Simulation summary

r2SCAN+rVV10 run on bare GaAs(110), surface Ga atom (bonded to 3 As, and to N of the adsorbate; 0.2 Å below the adsorbate-free surface's top heavy atom; one of 2 alike) beside intact adsorbed Sn(NMe2)4, coverage 0.74 per nm² (remark: partly dissociated, with a bond stretched by over 18%) finished: d_min(Ga–As) = 2.43 Å, distance from Ga to its farthest bonded As neighbor = 2.48 Å, d(Ga–N_ads) = 2.02 Å